Calculated properties

crystal; space group; functional; formation energy [eV atom⁻¹]
AuIn2IrLi2Mg2; #115; r²SCAN; -0.48